First-principles data

aminated (001) surface of monoclinic HfO2 with bridging NH2 and OH densities of 3.8 and 3.8 nm⁻², respectively, reaction MoOCl4 → MoOCl3* + Cl*, surface cell area 1.06 nm², p = 10 Pa | transition-state theory on rev-vdW-DF2//r²SCAN+rVV10 (remark: this method missed its lab check on sticking probabilities; the product can fall back, so it assumes a further step that takes 1 s; the saddle may be that of another motion; the slab has a lower form) | log10 of the net turnover frequency in s⁻¹ at 150 °C, neglecting competing reactions 0.0 | log10 of the net turnover frequency in s⁻¹ at 250 °C, neglecting competing reactions -2.7 | log10 of the net turnover frequency in s⁻¹ at 350 °C, neglecting competing reactions -4.5 | log10 of the net turnover frequency in s⁻¹ at 450 °C, neglecting competing reactions -5.8